Task: estimate the SCAN+rVV10 result for the strontium magnesium cadmium hydride SrMgCdH6 in P312 (remark: doubtful: the cell and its end members may not have kept one structure).
Answer: ΔE_mix vs. P-31m SrMg2H6 and P-31m SrCd2H6 -1.638 meV/atom

Task: estimate the PBEsol result for ordered Sn0.25Si0.75O2 in P2/m (remark: without LO-TO splitting).
Answer: highest Γ-point phonon frequency 917 1/cm

Task: estimate the r²SCAN+rVV10 result for intermetallic NiAgPb4 in P4/mmm.
Answer: atomic volume 25.3 Å^3/atom

Task: estimate the PET-OMAD-S (machine-learned potential) result for Hf3TiCN3 in P4mm.
Answer: atomic volume 11.2 Å^3/atom